Calculated properties

Compound, Case, Method, Remark, Energy per atom relative to the bulk metal [eV], Binding energy per atom against free atoms (positive if bound) [eV], Energy to split into adsorbed clusters of 4 and 2 atoms [eV], Energy to split into adsorbed clusters of 3 and 3 atoms [eV]
"6-atom Au cluster on clean Si(100), p(2×2) asymmetric-dimer reconstruction", "lowest form found, unreacted with the surface", PBEsol, "the same calculation in r2SCAN+rVV10 missed its lab check; a larger cell may hold a lower, longer shape; rests on an intact structure that is metastable against reacting with the surface", -0.05, 3.79, 0.65, 1.10